Calculated properties

Calculations on the 180° domain wall on (010) in polar orthorhombic (Pca21) HfO<sub>2</sub> (with the tetragonal pattern reversed and the polar layers shifted by half a cell, strained across the polar axis by 0% along a and +3% along b) with r2SCAN+rVV10 yield a d<sub>mean</sub>(Hf) inside a domain of 2.157 Å, a l<sub>av</sub>(Hf), domain wall of 2.167 Å and an average bond distance around Hf in the transition state of domain-wall migration of 2.192 Å.